DFT results

crystal; space group; theory; remark; energy of mixing from Ti2N2Se and Hf2N2Se in the P-3m1 structure [meV/atom]
HfTi3N4Se2; Cm; HSE06; doubtful: it includes the strain energy of another functional's geometry; 19.37
Hf3TiN4Se2; Cm; HSE06; doubtful: it includes the strain energy of another functional's geometry; 15.11